Computed values

We ran r²SCAN on N2 Ti3 W1 (space group #74) and found that its E_form is -1.15 eV atom⁻¹.
We ran MS-B86bl on Nb1 Si2 Ta1 W2 (space group #42) and found that its E_form is -0.32 eV atom⁻¹.